DFT results

When NiPtAl (space group Pnma) is calculated with EAM (force field) (remark: doubtful: it relaxed to a cell whose proportions differ from the given one's by over 8%), the polycrystalline transverse sound velocity is 2.029 km/s and the elastic-constant Debye temperature TD is 284.7 K.

We ran HSE06 on a neutral La self-interstitial (Laᵢ) in LaAg₃Sb₂ (space group P3̄m1, #164) (36-atom cell, from the pure elements) (remark: doubtful: it includes the strain energy of another functional's geometry) and found that its formation energy E_f is 3.4 eV.

We ran r2SCAN+D3(BJ)-ATM on the neutral C vacancy (Vac_{C}) in TiVInC (space group P6₃mc, #186) (32-atom cell, from the pure elements) (remark: doubtful: the cells may be in different spin or electronic states, so their differences needn't come from the stated change) and found that its formation energy E_f is 3.2 eV.

When a P substitutional on S (P_{S}) (next to 3 Bi) in ScBiS₃ (space group P2₁/m, #11) (1 in 24) is calculated with DD-r2SCANH, the computed largest gap near EF is 1.468 eV, the computed E_LUMO − E_HOMO is 1.468 eV, the total spin magnetic moment of the cell is 1 μ_B and the maximum atom-resolved spin moment is 0.352 μ_B.

We ran optPBE-vdW on the neutral Au vacancy (V_{Au}) (site 4 of 7) in PdAu₁₄In (space group Amm2, #38) (32-atom cell) and found that its density of states within about 0.4 eV of the Fermi energy is 0.291 states/eV per atom.

We ran HSE03 on a neutral Ni vacancy in CaNi2SiAs (space group I4mm) (25-atom cell) and found that its density of states within about 0.4 eV of the Fermi energy is 0.445 states/eV per atom.

We ran r2SCAN on a Sr₂AuAl(112̄0) slab (space group R3m, #160) (6.7 Å film) and found that its surface energy is 0.7 J m-2.

When a MgIrZn₂(100) slab (space group I4/mmm, #139) (7.6 Å film) is calculated with LDA (remark: doubtful: it includes the strain energy of another functional's geometry), the surface energy is 2.1 J m-2.

We ran HSE06 on a neutral Sn-on-Cu antisite defect (Sn_{Cu}) (site 1 of 6) in NiCu₁₁Sn₄ (space group Pmm2, #25) (32-atom cell) and found that its density of states within about 0.4 eV of the Fermi energy is 0.214 states/eV per atom.

When the neutral Ni vacancy (V_{Ni}) in CrPtPdNi (space group F222, #22) (32-atom cell, from the pure elements) is calculated with r2SCAN (remark: doubtful: it includes the strain energy of another functional's geometry), the formation energy E_f is 0.8 eV.

We ran PBEsol+DMFT on O substituting for N in CaNiCN (space group P4/nmm) (1 in 8) and found that its highest long-lived on-site d-electron moment in the paramagnetic (PM) phase is 0.038 μ_B and its max. instantaneous d moment is 0.865 μ_B.

We ran PET-OMAD-S (machine-learned potential) on C14 Mg₂Lu (space group P6₃/mmc, #194) and found that its isotropic shear modulus μ (Hill approximation) is 23.94 GPa, its E_Hill is 61.33 GPa, its elastic modulus C11 is 84.24 GPa, its elastic modulus C12 is 31.16 GPa, its elastic modulus C13 is 27.69 GPa and its elastic modulus C33 is 78.73 GPa.

Experimentally, undoped Tl6SI4 (P4/mnc) has a band gap of 2.04 eV (direct). We ran N12-SX on a Cd substitutional on Tl (Cd_{Tl}) (site 1 of 2) in Tl₆SI₄ (space group P4/mnc, #128) (1 in 24) and found that its computed largest gap near EF is 1.136 eV, its computed E_LUMO − E_HOMO is 0.464 eV, its total spin magnetic moment of the cell is 1 μ_B and its maximum atom-resolved spin moment is 0.277 μ_B.

We ran r2SCAN+rVV10 on an In substitutional on Mn (In_{Mn}) in a sheet of HMnCl₃ (1 in 6) (remark: not the ground state) and found that its CBM depth below vacuum is 4.9 eV.

We ran r2SCAN on a neutral Ga-on-Ge antisite defect (Ga_{Ge}) in CaRh₃GaGe (space group P6̄m2, #187) (36-atom cell) and found that its average outward movement of the atoms coordinating the defect site is 0.035 Å and its largest displacement magnitude among host-lattice atoms is 0.078 Å.

When a Re substitutional on Mn (Re_{Mn}) in VMnAl₂ (space group P4/mmm, #123) (1 in 8) is calculated with BLYP (remark: doubtful: it includes the strain energy of another functional's geometry), the substitution energy E_sub is 0.4 eV.